Calculated properties

compound	case	functional	remark	interaction energy at a separation of 2 Å [eV]	interaction energy at a separation of 2.2 Å [eV]	interaction energy at a separation of 2.4 Å [eV]	interaction energy at a separation of 2.6 Å [eV]
an isolated pair of neutral P and Cd atoms	lowest electronic state found, relative to the separate atoms	scalar-relativistic PBE0	not checked against measurements	1.142	0.277	-0.223	-0.351